First-principles data

At the r2SCAN ΔSCF on HSE06 geometries level, a Ge atom (bonded to 2 Ge at 2.46 Å and 1 Si at 2.46 Å; 3.6 Å from the defect's centre; 4.7 Å into the Si0.5Ge0.5 from the interface) at a Si vacancy (charge -2; 2.1 Å into the Si0.5Ge0.5 from the interface) in a stack of coherent epitaxial Si0.5Ge0.5 film on Si(001) (remark: atoms' shifts narrowly missed their lab check; one small model of the interface) shows a core-level Ge 2p binding-energy shift (relative to the same atom without the defect) of -0.95 eV.